Calculated properties

Formula  System  Method  Remark  Thermochemical reaction threshold ΔE(0 K) [eV]
gas-phase dissociative electron attachment e⁻ + Hf(CF3)(NMe2)3 → Hf(NMe2)3 + CF3⁻  -  ωB97M-V//ωB97X-D3(BJ)  not checked against measurements  2.07
gas-phase dissociative ionization e⁻ + CoCp(CO)(CNMe) → CoCp(CNMe)⁺ + CO + 2 e⁻  CNMe: methyl isocyanide  r2SCAN-D4//ωB97X-D3(BJ)  not checked against measurements; the double hybrid and the other functionals disagree  8.34
the gas-phase dissociative electron attachment e⁻ + Ge(hmds)(OH) → Ge(OH) + hmds⁻  hmds: bis(trimethylsilyl)amido  r2SCAN-D4//ωB97X-D3(BJ)  not checked against measurements  1.28
gas-phase dissociative electron attachment e⁻ + NbCl4(OSiMe3) → NbCl3(OSiMe3) + Cl⁻  -  ωB97M-V//ωB97X-D3(BJ)  not checked against measurements  -0.52
the gas-phase dissociative ionization e⁻ + ZrCl3(SMe) → ZrCl3 + SMe⁺ (rearranged) + 2 e⁻  -  PBE0-D3(BJ)//ωB97X-D3(BJ)  not checked against measurements  11.54
gas-phase dissociative electron attachment e⁻ + CuCl(py) → Cu(py)⁻ (as loosely held pieces) + Cl  py: pyridine  CCSD(T)//ωB97X-D3(BJ)  not checked against measurements  4.26
gas-phase dissociative ionization e⁻ + La(vinyl)3 → La(vinyl)2⁺ + C2H3 + 2 e⁻  -  r2SCAN-D4//ωB97X-D3(BJ)  not checked against measurements  7.89
gas-phase dissociative electron attachment e⁻ + AsMe2(NEtMe) → AsMe(NEtMe)⁻ + CH3  -  r2SCAN-D4//ωB97X-D3(BJ)  not checked against measurements  1.71